1. NaZnAs [P-6m2, #187]: TASK computed band-gap energy 1.39 eV
2. LiN3 [R-3m, #166]: QSGW computed band-gap energy 8.05 eV